Calculations on C on B's site next to Mg on B's site in h-BN (P63/mmc) (at the measured lattice, charge +1, spin 1/2, about C1 symmetry, nucleus: B with 3 N at 1.42 to 1.44 Å, 1.42 Å from the atom with the most spin) with r2SCAN on HSE06 geometries yield a quadrupole coupling eQVzz/h of ¹¹B of 3.78 MHz and a net spin on the atom (in its Voronoi cell) of -0.003 electrons. With HSE06, we obtain for a B$_{\mathrm{Si}}$-B$_{\mathrm{C}}$ pair in 3C-SiC (3C polytype, charge +1, spin 1/2, about Cs symmetry, nucleus: B with 3 Si at 1.93 to 1.99 Å, part of the defect and with the most spin) (remark: probably depends on the cell's size) a quadrupole coupling eQVzz/h of ¹¹B of 5.11 MHz, a field-gradient asymmetry η of 0.59, a net spin on the atom (in its Voronoi cell) of 0.276 electrons, a net s spin on the atom (in its PAW sphere) of 0.007 electrons and a net p spin on the atom (in its PAW sphere) of 0.167 electrons.